When the short-circuited TiN(111)/Pca2_1-HfO₂(001)/TiN(111) heterostructure with each electrode terminated by its Ti plane (8 cation planes thick, rock-salt TiN strained to fit the film, abrupt single-domain model, polarization counted from cubic fluorite, with 1/2 O added and 1/2 H added for each outermost cation at its top interface, polarized toward the top interface) is calculated with r²SCAN+rVV10 (remark: not checked against measurements), the zero-field OOP polarization of the mid-film geometry (ref. cubic fluorite) is 54.1 μC/cm2, the displacement field D in the middle of the film is 54.2 μC/cm2, the out-of-plane lattice strain in the center of the film relative to bulk under the same in-plane strain is -0.1 % and the average out-of-plane polar cation–anion displacement in the bulk is 0.29 Å.
When a ferroelectric o-phase (Pca21) HfO₂ (001) layer between two grounded Mo (110) contacts (8 cation planes thick, bcc Mo strained to fit the film, abrupt single-domain model, polarization counted from cubic fluorite, with 1/2 H added for each outermost cation at its top interface, polarized away from the top interface) is calculated with r²SCAN+rVV10 (remark: not checked against measurements), the zero-field OOP polarization of the mid-film geometry (ref. cubic fluorite) is 59.2 μC/cm2, the displacement field D in the middle of the film is 60.6 μC/cm2, the out-of-plane lattice strain in the center of the film relative to bulk under the same in-plane strain is -0.2 % and the average out-of-plane polar cation–anion displacement in the bulk is 0.29 Å.
When a shorted capacitor of polar (Pca21) ZrO2 (001) on Ti-ended TiN(111) and under Mo(110) (8 cation planes thick, rock-salt TiN and bcc Mo strained to fit the film, abrupt single-domain model, polarization counted from cubic fluorite, polarized away from the top interface) is calculated with r²SCAN+rVV10 (remark: not checked against measurements; a band edge is near the Fermi level in r2SCAN+rVV10, so carriers may spill into the film), the zero-field OOP polarization of the mid-film geometry (ref. cubic fluorite) is 40.2 μC/cm2 and the displacement field D in the middle of the film is 37.2 μC/cm2.
When a short-circuited MoN(0001)/Zn₀.₆₇Mg₀.₃₃O(0001)/MoN(0001) capacitor with a wurtzite film and N-terminated electrodes (8-cation-layer monodomain film, minority cations ordered in zigzag chains, sharp interfaces, NiAs-structure MoN electrodes strained to the film lattice) is calculated with r²SCAN+rVV10 (remark: not checked against measurements; an electrode reconstructed; carriers spilled into the film in r2SCAN+rVV10, so barriers and fields reflect a pinned band edge, not the interface), the normal component of the zero-field polarization for the geometry of the film's central layers, measured from the centrosymmetric layered hexagonal structure is 80.3 μC/cm2 and the displacement field D in the middle of the film is 79.3 μC/cm2.
When a shorted capacitor of wurtzite Zn0.67Mg0.33O (0001) between Re(0001) electrodes (8 cation planes thick, ordered alloy with zigzag chains of the rarer cation, hcp Re strained to fit the film, single domain) is calculated with r²SCAN+rVV10 (remark: not checked against measurements; an interface reacted; a band edge is near the Fermi level in r2SCAN+rVV10, so carriers may spill into the film), the normal component of the zero-field polarization for the geometry of the film's central layers, measured from the centrosymmetric layered hexagonal structure is 84.7 μC/cm2 and the displacement field D in the middle of the film is 86.5 μC/cm2.
We ran r²SCAN+rVV10 on a shorted capacitor of polar (Pca21) Hf0.5Zr0.5O2 (111) between Ir(111) electrodes (6 cation planes thick, ordered alloy, fcc Ir strained to fit the film, abrupt single-domain model, polarization counted from cubic fluorite, with 1 O removed for each outermost cation at its top interface, polarized away from the top interface) (remark: not checked against measurements) and found that its zero-field OOP polarization of the mid-film geometry (ref. cubic fluorite) is 38.4 μC/cm2, its displacement field D in the middle of the film is 40.2 μC/cm2, its out-of-plane lattice strain in the center of the film relative to bulk under the same in-plane strain is -0.1 % and its average out-of-plane polar cation–anion displacement in the bulk is 0.17 Å.
When a shorted capacitor of wurtzite Al0.86B0.14N (0001) between V-ended VN(111) electrodes (8 cation planes thick, ordered alloy with zigzag chains of the rarer cation, rock-salt VN strained to fit the film, single domain) is calculated with r²SCAN+rVV10 (remark: not checked against measurements; an interface reacted), the normal component of the zero-field polarization for the geometry of the film's central layers, measured from the centrosymmetric layered hexagonal structure is 139.5 μC/cm2 and the out-of-plane lattice strain in the center of the film relative to bulk under the same in-plane strain is 0.2 %.
We ran r²SCAN+rVV10 on a shorted capacitor of polar (Pca21) Hf0.5Zr0.5O2 (001) between Mo(110) electrodes (8 cation planes thick, ordered alloy, bcc Mo strained to fit the film, abrupt single-domain model, polarization counted from cubic fluorite, with W in place of the metal of the electrode's first plane at its top interface, polarized away from the top interface) (remark: not checked against measurements) and found that its zero-field OOP polarization of the mid-film geometry (ref. cubic fluorite) is 55.3 μC/cm2, its displacement field D in the middle of the film is 55.5 μC/cm2, its out-of-plane lattice strain in the center of the film relative to bulk under the same in-plane strain is -0.1 % and its average out-of-plane polar cation–anion displacement in the bulk is 0.29 Å.